DFT results

crystal	space group	functional	result
CdHg2MgGe2Si2P8	P-4	r²SCAN	bulk modulus B0 78 GPa
Na6SrCaBi2O10	C2	r2SCAN+rVV10	net magnetization 0.00 μ_B/atom